Computed values

According to transition-state theory on optB88-vdW//r2SCAN+rVV10, the reaction C2H5S* → C2H4 + SH* at a full inhibitor layer of diethyl disulfide (bound by Et2S2 → 2 C2H5S*; 2.8 per nm²) on TiN (100), bare (1.78 nm² surface unit cell) (remark: r2SCAN+rVV10 missed its lab check on layers' densities and losses; a lower path may exist; the loss may only thin the layer; with estimated vibrations) has a log10 of the net rate per site in s⁻¹ at 150 °C, ignoring competing reactions of -7.5, a log10 of the net rate per site in s⁻¹ at 250 °C, ignoring competing reactions of -3.3, a log10 of the net rate per site in s⁻¹ at 350 °C, ignoring competing reactions of -0.5 and a log10 of the net rate per site in s⁻¹ at 450 °C, ignoring competing reactions of 1.6.

According to transition-state theory on r2SCAN+rVV10, the reaction O-[C3H9Si]* + MoCl5 → O-MoCl4* + [C3H9Si]Cl at a full inhibitor layer of (dimethylamino)trimethylsilane (bound by SiMe3(NMe2) + H* → SiC3H9* + C2H7N; 3.1 per nm²), less one molecule per cell, on ($\bar{1}$11) facet of monoclinic HfO$_{2}$ bearing 2.3 terminal and 2.3 bridging hydroxyl (OH) groups per square nanometer (at a gas pressure of 10 Pa, in a 1.31 nm² simulation cell) (remark: not checked against measurements; other bonds change too; the reference layer relaxed to a lower form; with estimated vibrations) has a log10 of the net rate per site in s⁻¹ at 250 °C, ignoring competing reactions of 2.8, a log10 of the net rate per site in s⁻¹ at 400 °C, ignoring competing reactions of 1.7 and a log10 of the net rate per site in s⁻¹ at 550 °C, ignoring competing reactions of 1.0.

According to transition-state theory on ωB97M-V//r2SCAN+rVV10, the reaction O-H* + Mo(MeCp)(CO)2(NO) → O-Mo(CO)2(NO)* + MeCpH (Mo(MeCp)(CO)2(NO) = dicarbonyl(methylcyclopentadienyl)(nitrosyl)molybdenum) at a full inhibitor layer of bis(dimethylamino)dimethylsilane (bound by SiMe2(NMe2)2 + H* → SiC4H12N* + C2H7N; 2.1 per nm²), less one molecule per cell, on amorphous SiO2 with 4.1 OH per nm² (1.45 nm² cell, gas at 10 Pa) (remark: not checked against measurements; a higher saddle may lie on the way; an unconfirmed saddle; one patch of a glass that a learned potential made; the reference layer relaxed to a lower form; the slab has a lower form; with estimated vibrations) has a log10 of the net rate per site in s⁻¹ at 150 °C, ignoring competing reactions of -14.9, a log10 of the net rate per site in s⁻¹ at 250 °C, ignoring competing reactions of -12.5 and a log10 of the net rate per site in s⁻¹ at 350 °C, ignoring competing reactions of -10.8.

According to transition-state theory on r2SCAN+rVV10, the reaction [C2H3O2]* + WF6 → F* + [C2H3O2]WF5* at a full inhibitor layer of acetic acid (bound by AcOH → C2H3O2* + ½ H2; 7.4 per nm²) on bare W(110) (1.48 nm² cell, gas at 10 Pa) (remark: not checked against measurements; a higher saddle may lie on the way; its electronic state is in doubt; the adsorbed precursor is ionized, so this holds only at about one per cell; the product can fall back, so it assumes a further step that takes 1 s; with estimated vibrations) has a log10 of the net rate per site in s⁻¹ at 250 °C, ignoring competing reactions of -21.2, a log10 of the net rate per site in s⁻¹ at 400 °C, ignoring competing reactions of -16.6 and a log10 of the net rate per site in s⁻¹ at 550 °C, ignoring competing reactions of -14.3.

According to transition-state theory on r2SCAN+rVV10, the reaction CoCp(CO)2 → C7H4CoO2* + H* (by C-H scission; CoCp(CO)2 = dicarbonyl(cyclopentadienyl)cobalt) at a full inhibitor layer of acetic acid (bound by AcOH → C2H3O2* + ½ H2; 7.6 per nm²) on clean Ru(0001) (at a gas pressure of 10 Pa, in a 1.57 nm² simulation cell) (remark: not checked against measurements; a structure isn't fully relaxed; a surface atom is drawn up, over an unknown barrier; from a constrained structure, not a true saddle; the final products' energy is unknown; the inhibitors move aside, over an unknown barrier; with estimated vibrations) has a log10 of the net rate per site in s⁻¹ at 150 °C, ignoring competing reactions of -71.4, a log10 of the net rate per site in s⁻¹ at 250 °C, ignoring competing reactions of -58.1 and a log10 of the net rate per site in s⁻¹ at 350 °C, ignoring competing reactions of -49.0.

According to transition-state theory on r2SCAN+rVV10, the reaction [C3H4F3S]* + HfCl4 → Cl* + [C3H4F3S]HfCl3 at a full inhibitor layer of CF3C2H4SH (bound by CF3C2H4SH → C3H4SF3* + ½ H2; 6.1 per nm²) on clean Cu(111) (at a gas pressure of 10 Pa, in a 1.48 nm² simulation cell) (remark: not checked against measurements; a higher saddle may lie on the way; a surface atom is drawn up, over an unknown barrier; an inhibitor lifts off the surface, over an unknown barrier; from a constrained structure, not a true saddle; the products lie above the transition state; the separated products may be too high; with estimated vibrations) has a log10 of the net rate per site in s⁻¹ at 150 °C, ignoring competing reactions of -30.9, a log10 of the net rate per site in s⁻¹ at 250 °C, ignoring competing reactions of -24.1 and a log10 of the net rate per site in s⁻¹ at 350 °C, ignoring competing reactions of -20.0.

According to transition-state theory on rev-vdW-DF2//r2SCAN+rVV10, the reaction [C4H9S]* + Si(NCO)4 → NCO* + [C4H9S]Si(NCO)3 at a full inhibitor layer of butanethiol (bound by BuSH → C4H9S* + ½ H2; 5.9 per nm²) on clean Mo(110) (at a gas pressure of 10 Pa, in a 1.54 nm² simulation cell) (remark: not checked against measurements; from a constrained structure, not a true saddle; its electronic state is in doubt; the top may be a constrained point on the way into the layer; with estimated vibrations) has a log10 of the net rate per site in s⁻¹ at 150 °C, ignoring competing reactions of -32.4, a log10 of the net rate per site in s⁻¹ at 250 °C, ignoring competing reactions of -27.4 and a log10 of the net rate per site in s⁻¹ at 350 °C, ignoring competing reactions of -24.0.